r²SCAN predicts that the Rh-Co compound Rh8Co (space group I4/mmm, #139) (under 4 GPa) (remark: doubtful: two programs disagree under PBEsol) has a net magnetic moment μ of 0.34 μB/atom.
r²SCAN-L predicts that AsCo3O8 (space group R-3m, #166) has a net magnetic moment μ of 0.17 μB/atom.
r²SCAN predicts that spinel CoNi2O4 (space group Fd-3m, #227) has a net magnetic moment μ of 0.71 μB/atom.
HSE predicts that the Fe-Pt-Pd compound FePtPd14 (space group Amm2, #38) has a net magnetic moment μ of 0.61 μB/atom.